DFT results

orthorhombic AlCu2(001) surface (space group Cmcm), 8.5 Å film; WC (remark: doubtful: it includes the strain energy of another functional's geometry); surface energy per unit area 1.57 J/m2
rhombohedral calcium ruthenium trioxide (space group R-3c); DFT-PBEsol (remark: doubtful); total magnetic moment per atom 0.00 μ_B/atom
monoclinic MnBaAs2O8(110) surface (space group C2/m), 8.9 Å film; PET-OMat-S (machine-learned potential) (remark: not the ground state); surface energy per unit area 0.79 J/m2
trigonal Pt5Rh2Ru7 (space group P3m1), Fe(Rh) (next to 3 Pt, 6 Rh and 3 Ru), 25% Fe; DFT-r2SCAN; a-axis length 2.723 Å; length of lattice vector c 30.91 Å; avg. dopant–NN distance (12 neighbors) 2.668 Å; relative variation of the volume per atom -0.332 %
monoclinic Zn6Pd5 (space group C2/m); DFT-HSE06; density of states within about 0.4 eV of the Fermi energy 0.242 states/eV per atom
monoclinic CdAg2SiSSe3 (space group Cm); DFT-PBEsol (remark: without LO-TO splitting); highest-frequency Γ mode without LO–TO splitting 462 cm^-1
tetragonal Pd4LaGe2 (space group P42/mnm); DFT-PBEsol; min. optical phonon freq. at Γ (imag. as negative) 67.99 cm^-1
Y6Si2PTe3 (space group C2/m), neutral Te vacancy (site 1 of 2), 36-atom cell; DFT-PBEsol; density of states within about 0.4 eV of the Fermi energy 0.338 states/eV per atom
rhombohedral Ge2Te3(11-20) surface (space group R-3m), 4.1 Å film; DFT-PBEsol; vacuum work function 5.01 eV
MnPt7 (space group I4/mmm), neutral Pt vacancy (site 1 of 3), 32-atom cell; DFT-r2SCAN; average outward movement of the atoms coordinating the defect site -0.062 Å; largest displacement of a host atom 0.065 Å
monoclinic Zn2Zr4S(100) surface (space group C2/m), 8.9 Å film; vdW-DF3-opt2; vacuum work function 3.89 eV
orthorhombic Zn2HgSSe2 (space group Imm2), I(Se) (next to 2 Hg and 2 Zn), 1 in 10; vdW-DF3-opt2 (remark: doubtful: it includes the strain energy of another functional's geometry); substitutional energy 0.59 eV